{"formula": "a-InGaZnO4 obtained at a quenching rate of 3 K ps⁻¹", "case": "O atom (neighbours Ga at 1.87 Å (which has 5 O), Zn at 1.91 Å (4 O), In at 2.05 Å (5 O); 2.52 Å from the defect) at interstitial H (charge 0; as H on metal; nearest metals Zn at 1.8 Å, Ga at 2.7 Å, Zn at 2.8 Å, Ga at 3.1 Å and Ga at 3.2 Å)", "xc": "r2SCAN", "remark": "a learned potential made the glass; this form is never the stable one in HSE06", "integrated s spin density within the atom's PAW sphere [electrons]": 0.003, "n_p↑ − n_p↓ within the atomic PAW sphere [electrons]": 0.054}